Q: What does r²SCAN give for the O atom (of those within 4 Å) whose 1s level changes most at an O vacancy holding one H (charge -1; with two electrons trapped on metals) in a-InGaZnO<sub>4</sub> (low density, 5.53 g/cc) (remark: such values missed their lab check; a learned potential made the glass; some sites may ionize in a larger cell; some sites aren't minima in HSE06; some sites include a lasting rearrangement of the glass; most sites are probably less stable than at charge +1)?
A: The mean abs(C_Q) of ¹⁷O over 29 sites is 4.01 MHz, the minimum magnitude of the ¹⁷O quadrupolar coupling constant C_Q over 29 sites is 1.73 MHz, the maximum absolute nuclear quadrupole coupling constant C_Q of oxygen-17 among 29 sites is 6.05 MHz, the standard deviation (1σ) of the magnitude of the ¹⁷O quadrupolar coupling constant C_Q over 29 sites is 1.41 MHz and the mean absolute ¹⁷O NQCC (C_Q) for the 3 sites with a first coordination shell of 2 In and 2 Zn is 2.55 MHz.

Q: What does r2SCAN+rVV10 give for an isolated slab with 6 metal-atom layers built from bulk P21/c Hf<sub>0.5</sub>Zr<sub>0.5</sub>O<sub>2</sub> in the (001) orientation (Hf and Zr in alternate planes, 2×1 cell, bare, doped with 1 Zn for Hf and 1 O vacancy per 53 Å² cell, dopants in the second cation layer at the face with the lower vacuum level before doping) (remark: not checked against measurements; the k-mesh can miss a band edge)?
A: The ionization potential, face with the higher vacuum level before doping is 8.12 eV, the IE at the face with the lower vacuum level in the undoped film is 8.16 eV, the EA of the face with the higher vacuum level before doping is 3.72 eV, the E<sub>A</sub> at the face with the lower vacuum level prior to doping is 3.76 eV and the calculated band gap (counting any surface states) is 4.40 eV.

Q: What does r²SCAN give for a Ga atom (bonded to 5 O; 2.77 Å from the defect) at an O vacancy holding one H (charge -1; as H on metal; the missing O was bonded to 3 In and 1 Ga; nearest metals Ga at 1.7 Å, In at 1.9 Å, In at 2.4 Å, In at 2.5 Å and In at 3.6 Å) in amorphous In-Ga oxide (In:Ga = 3:1) (remark: such values missed their lab check; a learned potential made the glass; it may ionize in a larger cell; metals trap two of the electrons, and in HSE06 such forms are almost never as stable as charge +1)?
A: The ⁷¹Ga NMR quadrupolar coupling parameter C_Q is 6.1 MHz and the η (EFG) is 0.30.

Task: estimate the GGA-PBEsol result for the band of the Si-N stretch of NH bonded to Ga and Si (mixed with the skeletal bend at Si bonded to three C and N; one mode per cell) at the reacting site after the step N-H* + SiMe3(NMe2) → N-SiMe3* + HNMe2 on GaN(10-10), with one NH2 on each top Ga and one H on each top N (1.0 nm² cell) (remark: another conformer than in r2SCAN+rVV10; the product may have lower forms).
Answer: average interatomic distance in the bonds that stretch 1.744 Å